Computed values

We ran DFT (PBE) on a (110)-oriented zinc blende magnesium telluride surface (film thickness 20.7 Å) and found that its electron affinity χ is 3.39 eV.